Calculated properties

[DFT-r2SCAN] CaSnN2 (space group #166) (remark: doubtful): hole conductivity effective mass (directional harmonic mean) = 0.551 m0
[DFT-PBEsol] Sr2PtZn3Ga4 (space group P-4m2), neutral Ga vacancy (site 3 of 3), 30-atom cell: density of states within about 0.4 eV of the Fermi energy = 0.442 states/eV per atom
[DFT-r2SCAN] ScAlAs2S8 (space group #81): effective mass of electrons = 0.72 m0
[DFT-r2SCAN] MnFe3Co3 (space group #42): density of states within about 0.4 eV of the Fermi energy = 0.570 states/eV per atom, spin polarization near E_F = -43.45 %, largest single-site spin moment (m_max) = 3.329 μ_B
[HSEsol] Au3Zn (space group P-6m2), (11-20) surface, 7.3 Å film (remark: doubtful: it includes the strain energy of another functional's geometry): γ_surf = 1.14 J/m2
[DFT-r2SCAN] CoAgCu2(11-20) slab (space group #160), 5.2 Å slab: vacuum work function = 4.27 eV
[r2SCAN+D3(BJ)] 2H-tantalum disulfide, Sb_S, substituted fraction x = 1/16 (remark: doubtful: the cells may differ in a second way, such as a distortion that only some of them made, so their differences needn't come from the stated change): density of states within about 0.4 eV of the Fermi energy = 0.570 states/eV per atom
[MACE-MPA-0 (machine-learned potential)] L12 trinickel silicide, Mn_Si, substituted fraction x = 1/8: substitution energy E_sub = 1.33 eV
[DFT-r2SCAN] ZnAu2F8 (space group #14): a-axis lattice constant = 5.517 Å, unit-cell parameter b = 5.508 Å, c = 10.77 Å
[DFT-r2SCAN] SrPdSn3 (space group #107), V_Sn^{×} (9-fold site), supercell size: 25 atoms, reference: pure elements: formation enthalpy = 1.20 eV
[DFT-r2SCAN] HfFeRhAl (space group F-43m), (110) surface, 8.6 Å film: density of states within about 0.2 eV of the Fermi energy = 0.450 states/eV per atom, spin polarization near E_F = -15.32 %, largest single-site spin moment (m_max) = 2.270 μ_B
[DFT-r2SCAN] FrPbBi (space group Imm2), (010) surface, 10.8 Å film: electron affinity = 2.86 eV
[DFT-r2SCAN] Hf5In3, (110) film, about 11 Å thick ({100} on the underlying cubic axes), with Mg for the outermost In: vacuum work function = 3.89 eV
[DFT (LDA)] orthorhombic copper germanium selenide: density of states within about 0.4 eV of the Fermi energy = 0.219 states/eV per atom
[DFT-HSE06] MoAl5 (space group #15), Sr_Mo, substituted fraction x = 1/6: substitution energy E_sub = 4.51 eV
[DFT-r2SCAN] BaSI (space group #12): formation energy per atom = -1.95 eV atom⁻¹
[DFT-PBEsol] Ag4Cu5, (001)-cut slab, around 12 Å thick, {531} surface in the parent cubic setting: density of states within about 0.2 eV of the Fermi energy = 0.299 states/eV per atom
[DFT-HSE06] Hf10VSnSb4 (space group #5), P_Sb, substituted fraction x = 1/8: density of states within about 0.4 eV of the Fermi energy = 0.571 states/eV per atom
[DFT-HSE06] BaRuIrGe2 (space group I-4m2), (100) surface, 4.3 Å film: vacuum work function = 4.06 eV
[AM05] CdHgC4N4S4 (space group #1), V_N^{×}, periodic cell with 28 atoms: net spin magnetic moment per cell = 1 μ_B, largest single-site spin moment (m_max) = 0.235 μ_B
[DFT-PBEsol] Ta7Ir6(10-11) slab (space group #166), 4.5 Å slab: γ_surf = 3.10 J/m2
[DFT-r2SCAN] BaMo2F8 (space group #71) (remark: not the ground state): largest single-site spin moment (m_max) = 1.925 μ_B
[DFT-r2SCAN] LaY4Au5, (110) film, about 10 Å thick, with Ni for the outermost Au: vacuum work function = 2.95 eV
[vdW-DF-C09] Pd7SeTe8 (space group #8), long dopant–dopant distance: density of states within about 0.4 eV of the Fermi energy = 0.552 states/eV per atom